the gas-phase protolysis SiH3N(CH3)2 + PH3 → PH2SiH3 + HN(CH3)2 was studied in r2SCAN-D4//ωB97X-D3(BJ), where its enthalpy of reaction at 298 K equals 26.6 kJ mol⁻¹.

Dissolved Rh in ZrSi2 (zirconium disilicide) (Cmcm) (rich limits from the elemental reference phases or the onset of spontaneous vacancy formation, neglecting secondary compound phases) was studied in PBEsol on r2SCAN geometries (remark: the same calculation in r2SCAN missed its lab check), where its equilibrium activation energy for diffusion by the Si vacancy mechanism, relative to its most stable site (Zr-rich limit) equals 1.76 eV and its Si-rich equilibrium activation enthalpy of diffusion via V_Si, with its most stable site as the zero of energy equals 3.79 eV.

the reaction Al(CH3)3* → Al(CH3)2* + CH3* on Al-terminated RuAl(100) precovered with 1.9 dmbd per nm² (1.61 nm² cell, dmbd: 2,3-dimethylbutadiene) was studied in optB88-vdW//rev-vdW-DF2 (remark: the same calculation in rev-vdW-DF2 missed its lab check on clean surfaces' barriers; the program warned about an electronic state), where its activation barrier for the back reaction starting from separately adsorbed products equals 1.20 eV.

Within transition-state theory on PBEsol with r2SCAN+rVV10's prefactor, Fe/1T-PtSe2 monolayer (single adatom) (remark: the same calculation in r2SCAN+rVV10 missed its lab check on barriers) is found to have a per-path rate constant for hopping in the lowest-barrier direction at 25 °C of 61 s⁻¹, a per-path rate constant for hopping in the lowest-barrier direction at 100 °C of 8900 s⁻¹, a per-path rate constant for hopping in the lowest-barrier direction at 250 °C of 2.6e+06 s⁻¹ and a per-path rate constant for hopping in the lowest-barrier direction at 400 °C of 6.1e+07 s⁻¹.

Within PBEsol (partly with r2SCAN force constants) + T-matrix and Boltzmann transport, a Cr dopant on an In site in bixbyite indium oxide (Ia-3) (C2-symmetric In site, neutral, 3 unpaired electrons, 1×10²⁰ defects cm⁻³, 300 K, RTA) (remark: the same calculation in r2SCAN missed its lab check; leaves out scattering by the defect's spin or reorientation; sensitive to a small gap between the defect's levels) is found to have a phonon frequency at 50% thermal conductivity accumulation of 1.5 THz and a mean free path below which phonons carry 50% of the heat of 130 nm.

Within rev-vdW-DF2, the reaction Zr(cyclo[C(CH2)CHCHCHCH])(MeCp)* → Zr(MeCp)* + cyclo[C(CH2)CHCHCHCH]* on Al-terminated D023-ZrAl3(110) (remark: this method puts whole depositions too far uphill) is found to have a ΔE_r (each adsorbed species calculated separately) of -0.57 eV.

A C atom (in C5O5W; bonded to O and W, and to Pd of the surface; one of 3 alike) of reacted W(CO)6 (split into C5O5W (on Pd) and CO (on Pd)) on bare Pd(111) slab (areal coverage of 0.95 per square nanometer) was studied in r2SCAN on r2SCAN+rVV10 geometries (remark: other products may be lower), where its Bader effective charge of carbon in the ground state equals 0.78 e, its net Bader charge of the core-ionized carbon atom, core-hole charge included equals 0.15 e, its gain in QTAIM electron population of the adsorbate due to the core hole (exaggerates the charge transfer) equals 0.98 and its max–min spread in initial-state C 1s chemical shifts among like atoms equals 0.22 eV.

a freestanding Hf0.5Zr0.5O2 membrane with (011) faces and 8 cation layers, derived from the centrosymmetric Pbcn polymorph (indexing cell: 4.9 × 5.7 × 5.2 Å, cation order: alternating Hf/Zr planes, H2O coverage: 2 per 38 Å² cell on each face) was studied in LDA on r2SCAN+rVV10 geometries (remark: the same calculation in r2SCAN+rVV10 missed its lab check; it may have no barrier to the lower form; only metastable), where its γ_surf (mean of both faces, relative to the crystal and free H2O at 0 K) equals 0.21 J m-2 and its average adsorption energy E_ads per H2O molecule, referenced to the clean slab (negative if favourable) equals -1.866 eV.

Within rev-vdW-DF2, the band of the O-H stretch of weakly hydrogen-bonded OH bonded to Si (the 2nd highest in wavenumber of 3 such; 2 modes per cell) at the reacting site after the step O-H* + HfCp2Cl2 → O-Hf(C5H5)2Cl* + HCl on OH-terminated α-cristobalite SiO2(101) with 4.9 single Si-OH groups per nm² (in-plane cell area of 1.6 nm²) (remark: not checked against measurements; the product may have lower forms) is found to have an I_IR per cell (E ⊥ surface) of 17 km/mol.

Within PBEsol, a single O adatom on 1L-MoSe2 (remark: the same calculation in r2SCAN+rVV10 missed its lab check on barriers) is found to have a hopping diffusion barrier E_hop along the lowest-barrier direction of 1.783 eV.

Within transition-state theory on rev-vdW-DF2//r2SCAN+rVV10, the ligand transfer F* + Ga(CH3)3 → CH3* + GaF(CH3)2, which hands CH3 to a top Zr atom (originally bonded to 6 F) on β-ZrF4(-111) (1.80 nm² cell) (remark: r2SCAN+rVV10 missed its lab check on barriers; a higher saddle may lie on the way; a lower path may exist; the products lie above the transition state) is found to have a log10 of the reaction rate per free site (s⁻¹) from the gas at 1 Torr and 150 °C of -2.5, a log10 of the reaction rate per free site (s⁻¹) from the gas at 1 Torr and 250 °C of -2.2, a log10 of the reaction rate per free site (s⁻¹) from the gas at 1 Torr and 350 °C of -2.0, a log10 of the rate coefficient in s⁻¹ for crossing the activation barrier from the adsorbed state, 150 °C of 4.6, a log10 of the rate coefficient in s⁻¹ for crossing the activation barrier from the adsorbed state, 250 °C of 5.8 and a log10 of the rate coefficient in s⁻¹ for crossing the activation barrier from the adsorbed state, 350 °C of 6.6.

one H2 molecule on free-standing graphene with a divacancy rebuilt as three pentagons and three heptagons (physically adsorbed) was studied in r2SCAN+rVV10 (remark: the molecule can also react with the sheet), where its COM distance from the sheet midplane equals 2.97 Å, its lateral offset d_∥ of the centre of mass relative to the defect centre equals 1.90 Å, its acute angle of the molecular axis to the layer normal equals 69 °, its Bader charge of the molecule equals 0.00 e, its shortest interatomic distance between the molecule's hydrogen and the sheet's carbon equals 3.14 Å and its H-H internuclear distance in the molecule equals 0.744 Å.

Within HSE06, a Sb dopant on a Hf site in zircon-type hafnium silicate (charge 0, spin 1/2, about D2d symmetry, nucleus: Hf with 8 O at 2.11 to 2.26 Å, 6.59 Å from the atom with the most spin, mean of 4 alike) (remark: this charge is never the stable one) is found to have a ∫(ρ↑ − ρ↓) dV over the atom's Voronoi cell of 0.001 electrons and a d-projected spin magnetization within the atom's PAW sphere of 0.001 electrons.

Within PBEsol ΔSCF on r2SCAN+rVV10 geometries, a C atom (bonded to 3 H and Al, and to Zr of the surface) of intact adsorbed AlMe2Cl on pristine monoclinic ZrO2(-111) (areal coverage of 0.75 per square nanometer) (remark: its lab check passed, but had no case like this) is found to have a C 1s binding energy (referenced to the vacuum level of the adsorbate-free surface, calibrated to one measured line) of 288.65 eV.

Within PBE0-D3(BJ)//ωB97X-D3(BJ), the gas-phase oxidative addition Mo(EtCp)2 + CH3CH2I → Mo(C2H5)(EtCp)2I (remark: the same calculation in ωB97M-V missed its lab check on activation energies; backside and radical paths weren't searched) is found to have an enthalpy of activation at 298 K (singlet pathway, from separated reactants) of 45.3 kJ mol⁻¹.

Within r2SCAN+rVV10, initially clean rutile GeO2(110) with 1.9 O atoms per nm² each replaced by 2 Cl atoms (surface area of 1.07 nm² per cell) (remark: sensitive to the slab's thickness) is found to have a valence band maximum of the slab's upper half relative to vacuum of -7.99 eV and a CBM of the slab's upper half vs. vacuum of -5.34 eV.